First-principles data

crystal  space group  system  functional  remark  result  experimental value
BiYTe  P4/nmm  -  r²SCAN+rVV10, for the best-conducting or the mean polarisation  -  ħω_p of the lowest plasmon (most conductive polarisation or polarisation average) 15.94 eV  -
ZrCoCl₇  C2/m  -  HSE06 hybrid DFT  -  calculated smallest valence-to-conduction band separation at the same k-point 3.34 eV  -
scheelite-type ZnCaF₄  -  -  HSE06 hybrid DFT  -  calculated smallest valence-to-conduction band separation at the same k-point 7.84 eV  -
YCuOSe  P4/nmm  -  r²SCAN+rVV10  -  ρ 6.37 g/cm^3; E_compound − E_competing phases 8 meV/atom; cohesive energy per atom 5.72 eV atom⁻¹  -
SrIrP  I41md  -  r2SCAN meta-GGA  -  ρ 8.25 g/cm^3; cohesive energy per atom 5.06 eV atom⁻¹; density of states at the Fermi level 0.49 per eV per atom  -
HfTeI  P1̄  -  optB86b-vdW  -  magnetic moment per atom 0.00 μ_B/atom  -
Zr₅F₁₆  P4/nnc  -  r2SCAN meta-GGA  -  atomic volume 11.6 Å^3/atom  -
Ag₃Sr₂Ge₅  P4̄m2  -  r2SCAN meta-GGA  -  calculated bandgap energy 0.00 eV  -
LiSiS  P-3m1  -  a calculation of masses (PBEsol's bands fitted to HSE06's, without spin-orbit coupling)  -  n-type Fermi surface complexity factor Nv*K* from HSE06 2.3; electron density-of-states effective mass (HSE06) 0.41 m0; HSE06 conduction-band effective mass in the light-mass direction 0.16 m0; HSE06 conduction-band effective mass in the heavy-mass direction 3.09 m0; minimum same-k energy spacing from the lowest conduction band to the next near the conduction band minimum in HSE06 1.13 eV; assured electron complexity factor (HSE06) 2.3  -
SnPbI₄  Pmm2  -  r²SCAN+rVV10  -  calculated smallest valence-to-conduction band separation at the same k-point 1.70 eV; calculated energy gap including spin-orbit interaction 1.34 eV  -
BaAgCuTe2  P21/c  -  r²SCAN+rVV10  -  atomic volume 27.4 Å^3/atom  -
211 MAX phase AlNb₂C  -  -  r2SCAN meta-GGA  -  resistivity ρ at 300 K 16.2 micro-ohm cm  resistivity = 39 μΩ cm (211 MAX phase, 300 K)
SnRb₂GeO₃  R3m  -  r2SCAN meta-GGA  -  minimum vertical gap Eg,dir of the model's initial r²SCAN bands 1.48 eV  -
LaBaRbBr₆  P6̄  no spin  r²SCAN+rVV10  -  atomic volume 31.8 Å^3/atom  -
YBeCl  P-3m1  -  r²SCAN with the coupling to phonons  -  electronic specific heat coefficient γ calculated with r2SCAN 6.13 mJ/(mol K²)  -
KNbB₂O₆  R3̄c  -  r²SCAN+rVV10  without LO-TO splitting  highest-frequency Γ mode without LO–TO splitting 1230 cm^-1  -